Task: estimate the r2SCAN+rVV10 result for Cu2MgGeTe4 (I-42m).
Answer: mean Bader charge (Cu) 0.21 e, mean Bader charge (Mg) 1.59 e, mean Bader charge (Ge) 0.43 e and mean Bader charge (Te) -0.61 e

Task: estimate the r²SCAN result for Eu6IO12 (R-3).
Answer: mean Bader charge (Eu) 2.00 e, mean Bader charge (I) 3.56 e and mean Bader charge (O) -1.30 e

Q: What does r²SCAN give for MgGa2Al2 (C2/c)?
A: The mean Bader charge (Mg) is 1.54 e, the mean Bader charge (Ga) is -0.90 e and the mean Bader charge (Al) is 0.13 e.

Task: estimate the r²SCAN result for ZrPd7Au4 (P-1).
Answer: mean Bader charge (Zr) 1.87 e, mean Bader charge (Pd) -0.16 e and mean Bader charge (Au) -0.19 e

Q: What does r²SCAN give for SrAg6Ga4 (P-6m2)?
A: The mean Bader charge (Sr) is 1.41 e, the mean Bader charge (Ag) is -0.29 e and the mean Bader charge (Ga) is 0.09 e.

Task: estimate the r²SCAN result for UReB4 (Pbam).
Answer: mean Bader charge (U) 1.69 e, mean Bader charge (Re) 0.31 e and mean Bader charge (B) -0.50 e

Q: What does r²SCAN give for Tl2Ag2F7 (Cmmm)?
A: The mean Bader charge (Tl) is 1.72 e, the mean Bader charge (Ag) is 0.76 e and the mean Bader charge (F) is -0.71 e.

Task: estimate the r2SCAN+U result for BaVMoO6 (C2).
Answer: mean Bader charge (Ba) 1.72 e, mean Bader charge (V) 2.21 e, mean Bader charge (Mo) 2.89 e and mean Bader charge (O) -1.14 e

Task: estimate the r2SCAN+rVV10 result for CaY4Te5 (I4/m).
Answer: mean Bader charge (Ca) 1.39 e, mean Bader charge (Y) 1.65 e and mean Bader charge (Te) -1.59 e

Q: What does r²SCAN give for Hf2V3Ge (P63/mmc)?
A: The mean Bader charge (Hf) is 1.09 e, the mean Bader charge (V) is -0.20 e and the mean Bader charge (Ge) is -1.58 e.

Q: What does r²SCAN give for BaPdGa3 (I4mm)?
A: The mean Bader charge (Ba) is 1.23 e, the mean Bader charge (Pd) is -0.91 e and the mean Bader charge (Ga) is -0.11 e.

Q: What does r2SCAN+U give for NH5VSe2O7 (P21/m)?
A: The mean Bader charge (N) is -1.16 e, the mean Bader charge (H) is 0.54 e, the mean Bader charge (V) is 2.17 e, the mean Bader charge (Se) is 2.09 e and the mean Bader charge (O) is -1.12 e.

Task: estimate the r2SCAN+rVV10 result for CsLi2BrCl2 (Cmcm).
Answer: mean Bader charge (Cs) 0.88 e, mean Bader charge (Li) 0.89 e, mean Bader charge (Br) -0.88 e and mean Bader charge (Cl) -0.89 e

Task: estimate the r²SCAN result for HfAgZn2 (Cmcm).
Answer: mean Bader charge (Hf) 1.53 e, mean Bader charge (Ag) -0.96 e and mean Bader charge (Zn) -0.28 e

Q: What does r²SCAN give for Mg6Au5 (Immm)?
A: The mean Bader charge (Mg) is 1.58 e and the mean Bader charge (Au) is -1.90 e.

Task: estimate the r²SCAN result for Mg3IrSn3 (P63/mmc).
Answer: mean Bader charge (Mg) 1.53 e, mean Bader charge (Ir) -3.46 e and mean Bader charge (Sn) -0.37 e

Q: What does r2SCAN+rVV10 give for K3Sc3UTe8 (R-3m)?
A: The mean Bader charge (K) is 0.79 e, the mean Bader charge (Sc) is 1.71 e, the mean Bader charge (U) is 1.76 e and the mean Bader charge (Te) is -1.16 e.

Q: What does r2SCAN+rVV10 give for ZnSnSbP (Cc)?
A: The mean Bader charge (Zn) is 0.50 e, the mean Bader charge (Sn) is 0.68 e, the mean Bader charge (Sb) is -0.36 e and the mean Bader charge (P) is -0.83 e.

Task: estimate the r2SCAN+rVV10 result for scandium thiophosphate (P-1).
Answer: mean Bader charge (Sc) 1.87 e, mean Bader charge (P) 1.61 e and mean Bader charge (S) -0.87 e

Q: What does r²SCAN give for Rb4AcPa3O12 (Im-3m)?
A: The mean Bader charge (Rb) is 0.85 e, the mean Bader charge (Ac) is 2.32 e, the mean Bader charge (Pa) is 2.95 e and the mean Bader charge (O) is -1.22 e.

Q: What does r²SCAN give for MgIrCuSn (F-43m)?
A: The mean Bader charge (Mg) is 1.62 e, the mean Bader charge (Ir) is -1.86 e, the mean Bader charge (Cu) is -0.18 e and the mean Bader charge (Sn) is 0.43 e.

Task: estimate the r²SCAN result for SrCa3Si2 (Pmc21).
Answer: mean Bader charge (Sr) 1.29 e, mean Bader charge (Ca) 1.31 e and mean Bader charge (Si) -2.61 e

Task: estimate the r²SCAN result for SrPd4Ag8 (I4/mmm).
Answer: mean Bader charge (Sr) 1.46 e, mean Bader charge (Pd) -0.33 e and mean Bader charge (Ag) -0.02 e

Q: What does r2SCAN+U give for Rb4U3Si4O17 (C2/m)?
A: The mean Bader charge (Rb) is 0.89 e, the mean Bader charge (U) is 2.85 e, the mean Bader charge (Si) is 3.31 e and the mean Bader charge (O) is -1.49 e.

Q: What does r²SCAN give for SrAg (Pnma)?
A: The mean Bader charge (Sr) is 1.29 e and the mean Bader charge (Ag) is -1.29 e.

Q: What does r2SCAN+rVV10 give for La4AsP3 (Cmmm)?
A: The mean Bader charge (La) is 1.71 e, the mean Bader charge (As) is -1.66 e and the mean Bader charge (P) is -1.72 e.

Q: What does r²SCAN give for CaScAlSiO6 (P21/c)?
A: The mean Bader charge (Ca) is 1.63 e, the mean Bader charge (Sc) is 2.13 e, the mean Bader charge (Al) is 2.57 e, the mean Bader charge (Si) is 3.32 e and the mean Bader charge (O) is -1.61 e.

Task: estimate the r²SCAN result for In2TiTa2S6 (C2/m).
Answer: mean Bader charge (In) 0.57 e, mean Bader charge (Ti) 1.75 e, mean Bader charge (Ta) 1.82 e and mean Bader charge (S) -1.09 e

Q: What does r2SCAN+rVV10 give for C13H15FN2O2 (C2/c)?
A: The mean Bader charge (C) is 0.11 e, the mean Bader charge (H) is 0.31 e, the mean Bader charge (O) is -1.26 e, the mean Bader charge (N) is -1.37 e and the mean Bader charge (F) is -0.82 e.

Q: What does r²SCAN give for BaSr2Mg2 (P4/mbm)?
A: The mean Bader charge (Ba) is 0.88 e, the mean Bader charge (Sr) is 1.03 e and the mean Bader charge (Mg) is -1.47 e.

Q: What does r²SCAN give for Ca4PdCu3 (Pmm2)?
A: The mean Bader charge (Ca) is 1.32 e, the mean Bader charge (Pd) is -1.63 e and the mean Bader charge (Cu) is -1.21 e.

Q: What does r²SCAN give for AuZn12Ga6 (R-3)?
A: The mean Bader charge (Au) is -0.79 e, the mean Bader charge (Zn) is 0.11 e and the mean Bader charge (Ga) is -0.09 e.